Computed values

(111)-oriented Ba₃Sn₅ surface [No. 63]; the study of adsorption in HSE06+D4 (starting from r2SCAN's structures); adsorption energy ΔE_H calculated with HSE06+D4: -0.12 eV; adsorption energy E_ads of CO calculated using HSE06 with the D4 dispersion correction: -0.46 eV; E_ads(H) − E_ads(CO) (HSE06+D4): 0.34 eV